- NaLiZnO2 in C2/m: DFT-r2SCAN magnetic moment per atom 0.00 μ_B/atom
- cubic BTO in Pm-3m: r²SCAN+rVV10 theoretical density 6.13 g cm⁻³, E_hull (compound itself excluded from the hull) 5 meV/atom, atomisation energy per atom 6.62 eV/atom; vs expt.: density = 6.02 g/cm³ (cubic)
- CaY4Ge3 in P-31m: r²SCAN, from the Fermi surface average unscreened plasma frequency 0.60 eV
- BiCd2O2(AsO4) in Cmc21: DFT-r2SCAN electron effective mass for density of states calculations 1.16 m0, lightest principal electron mass 0.53 m0, largest principal value of the conduction-band effective mass tensor 2.36 m0, splitting between the lowest and next conduction bands at the conduction band minimum 1.46 eV, m*_DOS,h 7.76 m0, hole effective mass in the lightest direction 1.73 m0
- FeNiSi4 in P4/mmm: DFT-r2SCAN theoretical density 4.93 g cm⁻³, atomisation energy per atom 4.95 eV/atom, DOS(EF) 0.345 per eV per atom
- LiYRh4 in R-3m: DFT-r2SCAN volume per atom 16.5 Å^3/atom
- PX-phase PTO: DFT-HSE06 calculated band gap 3.61 eV
- BaSn2S2 in P-3m1: DFT-r2SCAN ΔEf -1.13 eV/atom
- BeSiP2 in P-4m2: DFT-r2SCAN magnetic moment per atom 0.00 μ_B/atom
- TlScS2 in P63/mmc: DFT-r2SCAN magnetic moment per atom 0.00 μ_B/atom
- TlY2O2 in I4/mmm: DFT-r2SCAN volume per atom 20.6 Å^3/atom
- AgHg(CO3)F in P1: DD-r²SCANH with spin-orbit coupling DD-r2SCANH minimum direct gap minus fundamental gap 0.04 eV